Computed values

Within HSE06 ΔSCF on r2SCAN+rVV10 geometries, a surface Si atom (bonded to 3 Si, and to Cl of the adsorbate; 0.3 Å below the adsorbate-free surface's top heavy atom; one of 2 alike) beside reacted WOCl4 (split into Cl2OW (on Si) and 2 × Cl (on Si)) on bare Si(100) p(2×2) surface with tilted dimers (θ = 0.85 nm⁻²) (remark: its lab check passed, but had no case like this; other products may be lower) is found to have a core-level Si 2p3/2 binding energy (from the vacuum level of the adsorbate-free surface, calibrated to one measured line) of 105.20 eV and a core-level Si 2p3/2 binding-energy shift (relative to the substrate's own line) of 0.90 eV.
A surface Si atom (bonded to 3 O, and to C of the adsorbate; 1.4 Å below the adsorbate-free surface's top heavy atom) beside reacted MgCp2 (split into C5H5Mg (on O) and C5H5 (on Si)) on dehydrated amorphous SiO2 with strained, exposed Si sites and 1.4 free OH/nm² (θ = 0.69 nm⁻²) was studied in HSE06 ΔSCF on r2SCAN+rVV10 geometries (remark: its lab check passed, but had no case like this; one small patch, and a learned potential made the glass; the surface is metastable, as it has a lower form; other products may be lower), where its core-level Si 2p3/2 binding energy (from the vacuum level of the adsorbate-free surface, calibrated to one measured line) equals 108.22 eV and its core-level Si 2p3/2 binding-energy shift (relative to the substrate's own line) equals -0.63 eV.
Within RPBE ΔSCF on r2SCAN+rVV10 geometries, a Si atom (in C8H20N2Si; bonded to 2 N, and to 2 Ru of the surface) of reacted SiH2(NHtBu)2 (split into C8H21N2Si (on Ru) and H (on Ru)) on clean (0001) surface of ruthenium (θ = 0.63 nm⁻²) (remark: its lab check passed, but had no case like this; other products may be lower) is found to have a core-level Si 2p3/2 binding energy (from the Fermi level, calibrated to one measured line) of 100.19 eV.
A surface Si atom (bonded to F and 2 N, and to F of the adsorbate; 0.4 Å below the adsorbate-free surface's top heavy atom) beside reacted F2 (split into F (on N) and F (on Si)) on β-Si3N4(0001) with 6.0 F and 6.0 NH per nm² (θ = 0.67 nm⁻²) was studied in r2SCAN ΔSCF on r2SCAN+rVV10 geometries (remark: its lab check passed, but had no case like this; other products may be lower), where its core-level Si 2p3/2 binding energy (from the vacuum level of the adsorbate-free surface, calibrated to one measured line) equals 108.00 eV, its core-level Si 2p3/2 binding-energy shift (relative to the substrate's own line) equals 1.21 eV, its initial-state part of the Si 2p3/2 shift (relative to the substrate's own line) equals 0.44 eV and its final-state (screening) part of the Si 2p3/2 shift (relative to the substrate's own line) equals 0.77 eV.
Within RPBE ΔSCF on r2SCAN+rVV10 geometries, a surface Si atom (bonded to 4 Ni and Si, and to Cl of the adsorbate; 0.2 Å above the adsorbate-free surface's top heavy atom) beside reacted SiCl2 (split into ClSi (on Ni and Si) and Cl (on Si)) on bare Pnma-NiSi(010) (shortest cell edge along b) (θ = 0.89 nm⁻²) (remark: its lab check passed, but had no case like this; the thin slab distorts; the surface is metastable, as it has a lower form; other products may be lower) is found to have a core-level Si 2p3/2 binding energy (from the Fermi level, calibrated to one measured line) of 100.00 eV and a core-level Si 2p3/2 binding-energy shift (relative to the substrate's own line) of 0.33 eV.
Within PBEsol ΔSCF on r2SCAN+rVV10 geometries, a surface Si atom (bonded to 3 Ge, and to C of the adsorbate; level with the adsorbate-free surface's top heavy atom) beside reacted CH2 (turned into CH3 (with H from the slab, on Si)) on hydrogen-passivated Si0.5Ge0.5(100)-2×1 surface (one H on each dimer atom) (θ = 0.82 nm⁻²) (remark: one random arrangement of the alloy; other products may be lower) is found to have a core-level Si 2p3/2 binding energy (from the vacuum level of the adsorbate-free surface, calibrated to one measured line) of 104.30 eV and a core-level Si 2p3/2 binding-energy shift (relative to the substrate's own line) of 0.22 eV.
Within r2SCAN ΔSCF on r2SCAN+rVV10 geometries, a surface Si atom (bonded to 4 Ti and Si, and to Hf of the adsorbate; level with the adsorbate-free surface's top heavy atom; one of 2 alike) beside intact adsorbed Hf(NMe2)4 on bare TiSi2 (001) substrate (C54 phase) (θ = 0.64 nm⁻²) (remark: its lab check passed, but had no case like this; the thin slab distorts; the surface is metastable, as it has a lower form) is found to have a core-level Si 2p3/2 binding energy (from the Fermi level, calibrated to one measured line) of 98.97 eV, a core-level Si 2p3/2 binding-energy shift (relative to the substrate's own line) of -0.01 eV, an initial-state part of the Si 2p3/2 shift (relative to the substrate's own line) of 0.11 eV and a final-state (screening) part of the Si 2p3/2 shift (relative to the substrate's own line) of -0.12 eV.
A Si atom (in ClH2Si; bonded to 2 H and Cl, and to O of the surface) of reacted SiH2Cl2 (split into ClH2Si (on O) and Cl (on Ga)) on OH-terminated amorphous InGaZnO4 (6.9 OH nm⁻²) (θ = 0.86 nm⁻²) was studied in r2SCAN ΔSCF on r2SCAN+rVV10 geometries (remark: its lab check passed, but had no case like this; one small patch, and a learned potential made the glass; the surface is metastable, as it has a lower form; other products may be lower), where its core-level Si 2p3/2 binding energy (from the vacuum level of the adsorbate-free surface, calibrated to one measured line) equals 106.78 eV.